| crystal | space group | functional | result |
|---|---|---|---|
| Ni2NbBO6 | Pnma | r²SCAN+U shifted to the HSE06 gap | refractive index at 589 nm (along a) 2.06; refractive index at 589 nm (along b) 2.21; refractive index at 589 nm (along c) 2.14 |
| triclinic C16H17NO5 | P-1 | r²SCAN+rVV10 shifted to the HSE06 gap | refractive index at 589 nm (at 28° from a) 1.53; refractive index at 589 nm (at 11° from b) 1.90; refractive index at 589 nm (at 21° from c) 1.94 |
| GaNbF6 | P312 | r²SCAN shifted to the HSE06 gap | refractive index at 589 nm (across c) 1.66; refractive index at 589 nm (along c) 1.69 |
| monoclinic As2 Be1 | C2/c | r²SCAN shifted to the HSE06 gap | refractive index at 589 nm (nearly perpendicular to the ab plane) 3.77; refractive index at 589 nm (along b) 3.90; refractive index at 589 nm (at 6° from a) 3.90 |
| tetragonal As1 F1 Ra1 Zn1 | P4/nmm | r²SCAN shifted to the HSE06 gap | refractive index at 589 nm (across c) 3.16; refractive index at 589 nm (along c) 2.67 |
| monoclinic Bi1 Cl6 Na3 | C2 | r²SCAN shifted to the HSE06 gap with spin–orbit coupling | refractive index at 589 nm (nearly perpendicular to the ab plane) 1.87; refractive index at 589 nm (at 8° from a) 1.90; refractive index at 589 nm (along b) 1.90 |
| monoclinic P3 Pa1 Sr2 | C2/m | r²SCAN+rVV10 shifted to the HSE06 gap | refractive index at 589 nm (perpendicular to the ab plane) 3.65; refractive index at 589 nm (along a) 4.39; refractive index at 589 nm (along b) 4.50 |
| orthorhombic ordered TiI1.5Cl1.5 | Amm2 | r²SCAN+U+rVV10 shifted to the HSE06 gap | refractive index at 589 nm (along a) 2.50; refractive index at 589 nm (along b) 2.27; refractive index at 589 nm (along c) 2.21 |
| monoclinic Cl8 Cs1 Fe2 K1 | C2/m | r²SCAN+U+rVV10 shifted to the HSE06 gap | refractive index at 589 nm (along a) 1.72; refractive index at 589 nm (along b) 1.74; refractive index at 589 nm (perpendicular to the ab plane) 1.76 |
| rhombohedral Ho3 Li4 Nd1 Se8 | R-3m | r²SCAN shifted to the HSE06 gap | refractive index at 589 nm (across c) 2.71; refractive index at 589 nm (along c) 2.56 |
| orthorhombic N3 Np1 Ra2 | Cmme | r²SCAN shifted to the HSE06 gap | refractive index at 589 nm (along a) 3.47; refractive index at 589 nm (along b) 2.59; refractive index at 589 nm (along c) 2.34 |
| rhombohedral Be1 Se2 Zn1 | R3m | r²SCAN shifted to the HSE06 gap | refractive index at 589 nm (across c) 2.49; refractive index at 589 nm (along c) 2.53 |
| orthorhombic Pa1 S4 Tl3 | Cmmm | r²SCAN shifted to the HSE06 gap with spin–orbit coupling | refractive index at 589 nm (along a) 3.10; refractive index at 589 nm (along b) 3.27; refractive index at 589 nm (along c) 3.07 |
| trigonal Ge1 I6 Tl1 V1 | P312 | r²SCAN+U+rVV10 shifted to the HSE06 gap | refractive index at 589 nm (across c) 2.55; refractive index at 589 nm (along c) 2.57 |
| orthorhombic Cu2 S2 Se2 Si1 Zn1 | Fmm2 | r²SCAN shifted to the HSE06 gap | refractive index at 589 nm (along a) 2.79; refractive index at 589 nm (along b) 2.90; refractive index at 589 nm (along c) 2.91 |
| orthorhombic O4 Pb1 Pu1 | Pbcm | r²SCAN shifted to the HSE06 gap | refractive index at 589 nm (along a) 2.67; refractive index at 589 nm (along b) 2.97; refractive index at 589 nm (along c) 3.37 |